When an adatom of H on free-standing monolayer 2H-MoS2 is calculated with HSE06 (remark: such sites, shapes and spins missed their lab check), the height of the H atom above the sheet's outer atomic plane (charge 0) is 1.11 Å, the Bader charge of the H atom (charge 0) is 0.03 e, the net spin moment (charge -1) is 0.0 μB, the distance from the H atom to its nearest neighbour, S (charge -1) is 1.40 Å, the height of the H atom above the sheet's outer atomic plane (charge -1) is 1.11 Å and the Bader charge of the H atom (charge -1) is -0.05 e. We ran HSE06 on the H adatom on freestanding monolayer β-antimonene (remark: such sites, shapes and spins missed their lab check) and found that its height of the H atom above the sheet's outer atomic plane (charge 0) is 1.33 Å, its Bader charge of the H atom (charge 0) is -0.33 e, its net spin moment (charge -1) is 0.0 μB, its distance from the H atom to its nearest neighbour, Sb (charge -1) is 1.77 Å, its height of the H atom above the sheet's outer atomic plane (charge -1) is 1.19 Å and its Bader charge of the H atom (charge -1) is -0.38 e.